Computed values

r2SCAN meta-GGA gives Mg2VRh3 [Cmmm] a mean interband ε″ (800–2500 nm) of 41.

r2SCAN meta-GGA predicts that trigonal C2 Nb1 P2 Ti3 [#156] has a mean interband ε″ (800–2500 nm) of 30.